First-principles data

Rh at the Σ11 symmetric tilt grain boundary of bcc Mo with boundary plane (332) and tilt axis [1-10], solute swapped for a Mo atom 2.5 Å from the plane of the boundary, one per 0.93 nm² of boundary area by r²SCAN (remark: this method missed its lab check) => solute segregation energy, referenced to a substitutional site in bulk Mo (negative values favour segregation) -0.79 eV
Pt at the coincidence-site interface joining Mo(001) to TiN(001), solute on an Mo site 1.6 Å from the interface, one per 0.79 nm², 8:9 cell match, 45° rotation, TiN strain -0.7% and -0.7% by r²SCAN (remark: not checked against measurements; an idealized interface, with no sites tried inside the TiN) => solute segregation energy, referenced to a substitutional site in bulk Mo (negative values favour segregation) -1.08 eV